According to DFT-r2SCAN, hexagonal Cu5In (P-62m, hexagonal) has an ε1 at 633 nm of -17 and an ε″(633 nm) of 5.9. According to DFT-r2SCAN, InGa3 (Fm-3m) has an ε1 at 633 nm of -56 and an ε″(633 nm) of 14. According to DFT-r2SCAN, monoclinic Sc3Au4Al7 (C2/m, monoclinic) has an ε1 at 633 nm of -3.0 and an ε″(633 nm) of 21. According to DFT-r2SCAN, tetragonal HfNi5Si (P4/mmm, tetragonal) has an ε1 at 633 nm of 1.1 and an ε″(633 nm) of 36. According to DFT-r2SCAN, cubic Y4O (Pm-3m, cubic) has an ε1 at 633 nm of -0.66 and an ε″(633 nm) of 14. According to DFT-r2SCAN, tetragonal Ir2CuGa2 (P4/mbm, tetragonal) has an ε1 at 633 nm of -3.1 and an ε″(633 nm) of 20. At the DFT-r2SCAN level, orthorhombic Ti3Rh (Immm, orthorhombic) shows an ε1 at 633 nm of -6.4 and an ε″(633 nm) of 27. At the DFT-r2SCAN level, monoclinic NbPt7 (C2/m, monoclinic) shows an ε1 at 633 nm of -11 and an ε″(633 nm) of 38.